Calculated properties

When IrBe2 [I4/mmm] (start: r²SCAN) is calculated with G₀W₀@r2SCAN, the τe at 2 eV (G₀W₀) is 8.1 fs, the electron λ_inel (2 eV, G₀W₀) is 4.1 nm, the hot-hole lifetime at 2 eV (G0W0) is 10.5 fs, the inelastic mean free path (IMFP) of 2 eV holes from G₀W₀ is 4.7 nm and the electron λ_inel (5 eV, G₀W₀) is 2.2 nm.
We ran G₀W₀@r2SCAN on Mg2NTe [P63/mmc] and found that its τe at 2 eV (G₀W₀) is 7.3 fs, its electron λ_inel (2 eV, G₀W₀) is 5.4 nm, its electron λ_inel (5 eV, G₀W₀) is 3.3 nm, its hot-hole lifetime at 2 eV (G0W0) is 18.6 fs and its inelastic mean free path (IMFP) of 2 eV holes from G₀W₀ is 7.5 nm.
When ordered Mg0.25Zn0.75Au [R-3m] is calculated with G₀W₀@r2SCAN, the τe at 2 eV (G₀W₀) is 21.0 fs, the electron λ_inel (2 eV, G₀W₀) is 25.7 nm, the electron λ_inel (5 eV, G₀W₀) is 4.7 nm, the hot-hole lifetime at 2 eV (G0W0) is 14.6 fs and the inelastic mean free path (IMFP) of 2 eV holes from G₀W₀ is 14.9 nm.
We ran G₀W₀@r2SCAN on CuAu2Zn3 [P4/mmm] and found that its τe at 2 eV (G₀W₀) is 23.8 fs, its electron λ_inel (2 eV, G₀W₀) is 24.9 nm, its electron λ_inel (5 eV, G₀W₀) is 5.3 nm, its hot-hole lifetime at 2 eV (G0W0) is 15.9 fs and its inelastic mean free path (IMFP) of 2 eV holes from G₀W₀ is 12.3 nm.
We ran G₀W₀@r2SCAN on NbCd4 [I4/mmm] and found that its τe at 2 eV (G₀W₀) is 7.1 fs, its electron λ_inel (2 eV, G₀W₀) is 3.7 nm, its electron λ_inel (5 eV, G₀W₀) is 1.9 nm, its hot-hole lifetime at 2 eV (G0W0) is 5.6 fs and its inelastic mean free path (IMFP) of 2 eV holes from G₀W₀ is 3.6 nm.
We ran G₀W₀@r2SCAN on CuSi2 [Fm-3m] and found that its τe at 2 eV (G₀W₀) is 11.5 fs, its electron λ_inel (2 eV, G₀W₀) is 15.6 nm, its electron λ_inel (5 eV, G₀W₀) is 3.5 nm, its hot-hole lifetime at 2 eV (G0W0) is 13.6 fs and its inelastic mean free path (IMFP) of 2 eV holes from G₀W₀ is 12.6 nm.
We ran G₀W₀@r2SCAN on Ti3VRu [R3m] (start: r²SCAN) and found that its τe at 2 eV (G₀W₀) is 5.9 fs, its electron λ_inel (2 eV, G₀W₀) is 0.8 nm, its hot-hole lifetime at 2 eV (G0W0) is 4.7 fs, its inelastic mean free path (IMFP) of 2 eV holes from G₀W₀ is 0.8 nm and its electron λ_inel (5 eV, G₀W₀) is 0.5 nm.
When NaCa2 [P-3m1] (start: r²SCAN) is calculated with G₀W₀@r2SCAN, the τe at 2 eV (G₀W₀) is 3.1 fs, the electron λ_inel (2 eV, G₀W₀) is 0.8 nm, the hot-hole lifetime at 2 eV (G0W0) is 1.5 fs, the inelastic mean free path (IMFP) of 2 eV holes from G₀W₀ is 1.1 nm and the electron λ_inel (5 eV, G₀W₀) is 0.2 nm.
We ran G₀W₀@r2SCAN on Os4AlSi3 [P4/mmm] and found that its τe at 2 eV (G₀W₀) is 14.1 fs, its electron λ_inel (2 eV, G₀W₀) is 5.3 nm, its electron λ_inel (5 eV, G₀W₀) is 3.0 nm, its hot-hole lifetime at 2 eV (G0W0) is 7.7 fs and its inelastic mean free path (IMFP) of 2 eV holes from G₀W₀ is 3.4 nm.
We ran G₀W₀@r2SCAN on Hf2Te3 [R-3] and found that its τe at 2 eV (G₀W₀) is 3.1 fs, its electron λ_inel (2 eV, G₀W₀) is 0.6 nm, its electron λ_inel (5 eV, G₀W₀) is 0.7 nm, its hot-hole lifetime at 2 eV (G0W0) is 9.9 fs and its inelastic mean free path (IMFP) of 2 eV holes from G₀W₀ is 4.3 nm.
We ran G₀W₀@r2SCAN on Sc3As2Se [Immm] and found that its τe at 2 eV (G₀W₀) is 3.8 fs, its electron λ_inel (2 eV, G₀W₀) is 0.8 nm, its electron λ_inel (5 eV, G₀W₀) is 0.7 nm, its hot-hole lifetime at 2 eV (G0W0) is 16.4 fs and its inelastic mean free path (IMFP) of 2 eV holes from G₀W₀ is 6.7 nm.
We ran G₀W₀@r2SCAN on B2 ScIr (start: r²SCAN) and found that its τe at 2 eV (G₀W₀) is 13.1 fs, its electron λ_inel (2 eV, G₀W₀) is 5.2 nm, its hot-hole lifetime at 2 eV (G0W0) is 16.5 fs, its inelastic mean free path (IMFP) of 2 eV holes from G₀W₀ is 9.0 nm and its electron λ_inel (5 eV, G₀W₀) is 0.9 nm.
We ran G₀W₀@r2SCAN on SnP [P-3m1] and found that its τe at 2 eV (G₀W₀) is 11.0 fs, its electron λ_inel (2 eV, G₀W₀) is 7.4 nm, its electron λ_inel (5 eV, G₀W₀) is 1.8 nm, its hot-hole lifetime at 2 eV (G0W0) is 11.8 fs and its inelastic mean free path (IMFP) of 2 eV holes from G₀W₀ is 8.1 nm.
We ran G₀W₀@r2SCAN on Cu2In3Ga [P-4m2] and found that its τe at 2 eV (G₀W₀) is 13.4 fs, its electron λ_inel (2 eV, G₀W₀) is 16.8 nm, its electron λ_inel (5 eV, G₀W₀) is 4.1 nm, its hot-hole lifetime at 2 eV (G0W0) is 11.3 fs and its inelastic mean free path (IMFP) of 2 eV holes from G₀W₀ is 10.8 nm.
When ZnGaAl2 [P4/mmm] is calculated with G₀W₀@r2SCAN, the τe at 2 eV (G₀W₀) is 13.4 fs, the electron λ_inel (2 eV, G₀W₀) is 22.6 nm, the electron λ_inel (5 eV, G₀W₀) is 4.7 nm, the hot-hole lifetime at 2 eV (G0W0) is 12.4 fs and the inelastic mean free path (IMFP) of 2 eV holes from G₀W₀ is 17.8 nm.
We ran G₀W₀@r2SCAN on ordered ZnGa0.5Al0.5 [P4/mmm] and found that its τe at 2 eV (G₀W₀) is 14.8 fs, its electron λ_inel (2 eV, G₀W₀) is 24.6 nm, its electron λ_inel (5 eV, G₀W₀) is 4.9 nm, its hot-hole lifetime at 2 eV (G0W0) is 13.6 fs and its inelastic mean free path (IMFP) of 2 eV holes from G₀W₀ is 19.0 nm.